Computed values

At the DFT (r2SCAN) level, TiSc2N3 [I4/mmm, no. 139] shows a resistivity rise at 300 K of 0.45 % per K, a resistivity at 77 K of 1.5 μΩ cm, a resistivity of 8nm wire along best of three axes at 300 K of 25 μΩ cm, a current weighted mean free path at 300 K of 8.4 nm, a Drude lifetime at 300 K of 11 fs and an electronic thermal conductivity by Wiedemann Franz at 300 K of 40 W/(m K).

According to PBEsol with spin–orbit coupling, W5Nb [Cmmm, no. 65] has a resistivity rise at 300 K of 0.37 % per K, a resistivity at 77 K of 0.63 μΩ cm, a resistivity of 8nm wire along best of three axes at 300 K of 16 μΩ cm, a current weighted mean free path at 300 K of 22 nm, a Drude lifetime at 300 K of 22 fs and an electronic thermal conductivity by Wiedemann Franz at 300 K of 150 W/(m K).

According to DFT (r2SCAN), CsCl-type WTa has a resistivity rise at 300 K of 0.36 % per K, a resistivity at 77 K of 1.0 μΩ cm, a resistivity of 8nm wire along best of three axes at 300 K of 16 μΩ cm, a current weighted mean free path at 300 K of 11 nm, a Drude lifetime at 300 K of 11 fs and an electronic thermal conductivity by Wiedemann Franz at 300 K of 110 W/(m K).

According to DFT (r2SCAN), Pd5Cu4 [I4/mmm] has a resistivity rise at 300 K of 0.36 % per K, a resistivity at 77 K of 0.88 μΩ cm, a resistivity of 8nm wire along best of three axes at 300 K of 13 μΩ cm, a current weighted mean free path at 300 K of 22 nm, a Drude lifetime at 300 K of 29 fs and an electronic thermal conductivity by Wiedemann Franz at 300 K of 140 W/(m K).

According to DFT (r2SCAN), InCa2N [Cmcm, no. 63] has a resistivity rise at 300 K of 0.34 % per K, a resistivity at 77 K of 23 μΩ cm, a resistivity of 8nm wire along best of three axes at 300 K of 81 μΩ cm, a current weighted mean free path at 300 K of 3.8 nm, a Drude lifetime at 300 K of 5.9 fs and an electronic thermal conductivity by Wiedemann Franz at 300 K of 7.1 W/(m K).

According to DFT (r2SCAN), Co3Y3Si7 [Amm2, no. 38] has a resistivity rise at 300 K of 0.36 % per K, a resistivity at 77 K of 13 μΩ cm, a resistivity of 8nm wire along best of three axes at 300 K of 66 μΩ cm, a current weighted mean free path at 300 K of 2.7 nm, a Drude lifetime at 300 K of 5.5 fs and an electronic thermal conductivity by Wiedemann Franz at 300 K of 9.7 W/(m K).

At the PBEsol with spin–orbit coupling level, L12 Rh3Ta [Pm-3m, no. 221] shows a resistivity rise at 300 K of 0.37 % per K, a resistivity at 77 K of 1.0 μΩ cm, a resistivity of 8nm wire along best of three axes at 300 K of 21 μΩ cm, a current weighted mean free path at 300 K of 13 nm, a Drude lifetime at 300 K of 19 fs and an electronic thermal conductivity by Wiedemann Franz at 300 K of 87 W/(m K).

According to DFT (r2SCAN), fluorite protactinium dioxide has a resistivity rise at 300 K of 0.46 % per K, a resistivity at 77 K of 2.4 μΩ cm, a resistivity of 8nm wire along best of three axes at 300 K of 60 μΩ cm, a current weighted mean free path at 300 K of 4.2 nm, a Drude lifetime at 300 K of 13 fs and an electronic thermal conductivity by Wiedemann Franz at 300 K of 20 W/(m K).

According to PBEsol with spin–orbit coupling, CdPt2Ca2 [Immm, no. 71] has a resistivity rise at 300 K of 0.35 % per K, a resistivity at 77 K of 2.4 μΩ cm, a resistivity of 8nm wire along best of three axes at 300 K of 21 μΩ cm, a current weighted mean free path at 300 K of 14 nm, a Drude lifetime at 300 K of 19 fs and an electronic thermal conductivity by Wiedemann Franz at 300 K of 59 W/(m K).

According to DFT (r2SCAN), Zn5Y [P6/mmm, no. 191] has a resistivity rise at 300 K of 0.35 % per K, a resistivity at 77 K of 3.0 μΩ cm, a resistivity of 8nm wire along best of three axes at 300 K of 22 μΩ cm, a current weighted mean free path at 300 K of 9.4 nm, a Drude lifetime at 300 K of 11 fs and an electronic thermal conductivity by Wiedemann Franz at 300 K of 46 W/(m K).

At the DFT-PBEsol level, Ti3P-type Ta3Si shows a resistivity rise at 300 K of 0.36 % per K, a resistivity at 77 K of 23 μΩ cm, a resistivity of 8nm wire along best of three axes at 300 K of 150 μΩ cm, a current weighted mean free path at 300 K of 2.6 nm, a Drude lifetime at 300 K of 12 fs and an electronic thermal conductivity by Wiedemann Franz at 300 K of 5.5 W/(m K).

At the DFT (r2SCAN) level, pyrite-type palladium diantimonide shows a resistivity rise at 300 K of 0.35 % per K, a resistivity at 77 K of 6.6 μΩ cm, a resistivity of 8nm wire along best of three axes at 300 K of 75 μΩ cm, a current weighted mean free path at 300 K of 12 nm, a Drude lifetime at 300 K of 16 fs and an electronic thermal conductivity by Wiedemann Franz at 300 K of 21 W/(m K).